Simulation summary

Crystal; System; Functional; Remark; s-channel spin population in the atom's projector augmented-wave sphere [electrons]; l = 1 projected spin population in the atom's PAW augmentation sphere [electrons]; Local d spin magnetization in the PAW sphere [electrons]
In-Ga-O in the amorphous phase (In:Ga at. ratio 1:2); "In atom (neighbours O at 2.12, 2.14, 2.15 and 2.31 Å; nearest metal Ga at 3.00 Å; 2.0 Å from the defect) with the most spin in its sphere at an O vacancy (charge +1; the missing O was bonded to 1 In and 3 Ga; nearest metals In at 2.0 Å, Ga at 2.1 Å, Ga at 2.2 Å, Ga at 2.4 Å and Ga at 3.1 Å)"; LAK on r2SCAN geometries; "a learned potential made the glass; this form is never the stable one in HSE06"; 0.163; 0.068; 0.002
amorphous multicomponent oxide with In, Ga and Zn cations in a mole ratio of 1:1:2; "Ga atom (neighbours O at 1.85, 1.86, 1.87 and 1.90 Å; nearest metal Zn at 3.00 Å; 4.74 Å from the defect) at an O vacancy (charge +1; the missing O was bonded to 1 Ga and 2 Zn; nearest metals Ga at 1.8 Å, Zn at 2.0 Å, Zn at 2.4 Å, Zn at 3.5 Å and Zn at 3.7 Å)"; LAK on r2SCAN geometries; "a learned potential made the glass; this form is never the stable one in HSE06"; 0.001; 0.001; 0.001
In-Zn-O in the amorphous phase (In:Zn at. ratio 1:3); "Zn atom (neighbours O at 2.00, 2.01, 2.01 and 2.08 Å; H at 2.13 Å; nearest metal Zn at 2.91 Å; 2.13 Å from the defect) at interstitial H (charge 0; as H on metal; nearest metals Zn at 1.7 Å, Zn at 2.1 Å, Zn at 2.5 Å, Zn at 2.8 Å and Zn at 3.1 Å)"; HSE06 on r2SCAN geometries; "a learned potential made the glass; the structure isn't a minimum in HSE06; this form is never the stable one in HSE06"; -0.004; -0.001; 0.017
amorphous phase of InGaZnO4 (270 K/ps quench); "In atom (neighbours O at 2.02, 2.12, 2.12, 2.20 and 2.43 Å; nearest metal In at 3.02 Å; 5.57 Å from the defect) at an O vacancy holding one H (charge 0; as H on metal; the missing O was bonded to 1 In, 1 Ga and 1 Zn; nearest metals Zn at 1.4 Å, Ga at 2.0 Å, In at 3.0 Å, In at 3.2 Å and Ga at 3.3 Å)"; r2SCAN meta-GGA; "a learned potential made the glass; it may ionize in a larger cell; this form is never the stable one in HSE06"; 0.002; 0.001; 0.000